First-principles data

1. a-In–Ga–Zn–O with cation ratio In:Ga:Zn = 2:1:3, O atom (bonded to 1 In, 1 Ga and 2 Zn; 3.90 Å from the defect) at interstitial H (charge -1; as a hydroxyl; nearest metals In at 2.5 Å, Zn at 2.7 Å, In at 2.8 Å, In at 2.8 Å and In at 3.1 Å): DFT (r2SCAN) (remark: not checked against measurements; a learned potential made the glass; it may ionize in a larger cell; metals trap two of the electrons, and in HSE06 such forms are almost never as stable as charge +1; includes a lasting rearrangement of the glass; without the cell's charged background, about 0.2 eV higher per unit of positive charge; with the core hole its sign may differ) ΔEB(O 1s, initial state) with respect to the pristine-film O average 0.00 eV, initial-state O 1s core-level binding energy shift relative to the same atom in the defect-free structure -0.21 eV